First-principles data

r2SCAN+rVV10 predicts that In2SSe2 in #109 has a heat of formation of -0.65 eV atom⁻¹.

r2SCAN+SOC gives Zr3C2 in #164 a heat of formation of -0.90 eV atom⁻¹.

r2SCAN gives Cd4HgSTe4 in R3m a heat of formation of -0.51 eV atom⁻¹.

OFR2 gives Ga3InSb2As2 in #38 a heat of formation of -0.23 eV atom⁻¹.

HSE06 gives In5ScN6 in P31m a heat of formation of -0.24 eV atom⁻¹.

PBEsol predicts that Zn2ScSb in #139 has a heat of formation of -0.30 eV atom⁻¹.

PET-OMat-S (machine-learned potential) predicts that SnAgNaMgS4 in #82 has a heat of formation of -0.77 eV atom⁻¹.

RPA@r2SCAN predicts that BiInTe2 in #160 has a heat of formation of -0.23 eV atom⁻¹.

HSE06 predicts that Nb3Ir in Pm-3n has a heat of formation of -0.55 eV atom⁻¹.

PET-OMat-S+D3(BJ) (machine-learned potential) gives B6SbP5 in #157 a heat of formation of -0.27 eV atom⁻¹.

r2SCAN predicts that RuHfSi in #62 has a heat of formation of -0.98 eV atom⁻¹.

vdW-DF3-opt1 gives Sn2Zn2S3Se in #8 (remark: doubtful: it includes the strain energy of another functional's geometry) a heat of formation of -0.57 eV atom⁻¹.

r2SCAN predicts that MoP4 in #15 has a heat of formation of -0.40 eV atom⁻¹.

r2SCAN+SOC gives Cd3ZnHg2Se6 in #1 (remark: doubtful: it includes the strain energy of another functional's geometry) a heat of formation of -0.61 eV atom⁻¹.

r2SCAN+rVV10 gives BaCu3O4 in Cmmm a heat of formation of -1.33 eV atom⁻¹.

PBEsol gives YRu2P2 in I4/mmm a heat of formation of -1.12 eV atom⁻¹.

HSE06 predicts that AlPd2Hf in #194 (remark: doubtful: it includes the strain energy of another functional's geometry) has a heat of formation of -0.98 eV atom⁻¹.

vdW-DF-cx gives Ir2RhP3I5Cl in Cm (remark: doubtful: it includes the strain energy of another functional's geometry) a heat of formation of -0.47 eV atom⁻¹.

HSE06 predicts that Hf2Zr3MoN6 in P-62m has a heat of formation of -1.53 eV atom⁻¹.

r2SCAN gives SnY2CaC in #123 a heat of formation of -0.73 eV atom⁻¹.

MACE-MPA-0 (machine-learned potential) gives Cu3Si in Cmmm (remark: doubtful: it relaxed to a cell whose proportions differ from the given one's by over 8%) a heat of formation of -0.02 eV atom⁻¹. In the lab, Cu3Si (phase not stated) shows a formation enthalpy of -13.6 kJ/mol, or -0.0352 eV/atom.

PET-OMat-S (machine-learned potential) gives AgHg2GaSe4 in I-42m a heat of formation of -0.32 eV atom⁻¹.

r2SCAN+D4 gives Ag2Rb3KSb2 in #6 (remark: doubtful: it includes the strain energy of another functional's geometry) a heat of formation of -0.45 eV atom⁻¹.

optB88-vdW predicts that Zr3Si3N8 in R-3m has a heat of formation of -1.18 eV atom⁻¹.